DFT results

We ran PBE+D3(BJ) on a two-dimensional crystal of TaMoS₄ (#8) (1-layer) and found that its cleaving energy is 0.58 J m-2.